Computed values

Q: What does HSE06 (relaxed in HSE06) give for interstitial F in amorphous InGaZnO4 of low density (5.24 g/cm³) (at a site where it rests at charge -1 as a fluoride ion, with F bonded to Ga at 1.85 Å, Zn at 2.17 Å, Fermi level at the conduction band minimum, against ½F2) (remark: a learned potential made the glass; not checked against measurements; one site in one model)?
A: The formation energy in charge state -1 is -3.64 eV.

Task: estimate the hybrid DFT (HSE06) result for the As_{Si}–Ge_{Si} pair in α-quartz SiO2 [P3221, no. 154] (charge 0, spin 1/2, about C1 symmetry, nucleus: Ge with 4 O at 1.71 to 1.75 Å, part of the defect, 3.0 Å from the atom with the most spin) (remark: this charge is never the stable one).
Answer: ⁷³Ge NQCC (eQV_zz/h) -11.6 MHz, electric field gradient asymmetry parameter 0.72, spin-up minus spin-down electron count in the atom's Voronoi cell -0.003 electrons, s-orbital spin population in the atom's PAW sphere -0.003 electrons and integrated p spin density inside the atomic PAW sphere -0.005 electrons